formula  case  theory  remark  d_min(Si–Co) [Å]  longest Si–Co bond [Å]  Si–Si bond length [Å]  substrate–adsorbate bond distance d(Si–I) [Å]
bare CoSi2(111), ending in a Si-Co-Si trilayer  surface Si atom (bonded to 3 Co and Si, and to I of the adsorbate; level with the adsorbate-free surface's top heavy atom; one of 2 alike) beside reacted SiH2I2 (split into SiH2 (on Co and Si) and 2 × I (on Co and Si)), coverage 0.91 per nm²  r2SCAN+rVV10  other products may be lower  2.22  2.34  2.56  2.76